Calculated properties

## Fe4Ni5 in I4/m, at 10 GPa
r2SCAN meta-GGA results
magnetic moment per atom: 1.60 μB per atom

## C6F4S4 in P21/c
r²SCAN+D3(BJ) results
density: 2.128 g/cm³
mean nearest-neighbor separation: 1.451 angstrom
lattice parameter along the a axis: 8.138 angstrom
lattice parameter b: 3.840 angstrom
c lattice constant: 14.01 angstrom
angle between the a and c axes of the conventional cell: 99.93 degrees

## cubic RhZnTe in F-43m, constrained to the MnRhTe lattice
DFT (PBEsol) results
mean nearest-neighbor separation: 2.624 angstrom
⟨d$_{NN}$⟩ (Zn site, 4-fold coordination): 2.624 angstrom

## tetragonal K$_{2}$TeAt$_{6}$ in I4/m
DD-RSH-CAM results
theoretical lowest direct bandgap: 2.191 eV

## orthorhombic Zr$_{3}$MnO in Cmcm
r²SCAN+rVV10 results
electronic DOS in a window of about ±0.2 eV centered on the Fermi energy: 0.547 states/eV per atom

## BaInAlO4 in I4mm
SevenNet-l3i5 (machine-learned potential) results
softest optical mode frequency at q = 0 (negative if unstable): -138.9 cm^-1

## CuAl8 in I4/mmm
PET-OMat-S (machine-learned potential) results
bulk modulus K: 79 GPa

## orthorhombic CoCeSi$_{2}$ in Cmcm
r2SCAN meta-GGA results
volume: 16.6 Å³/atom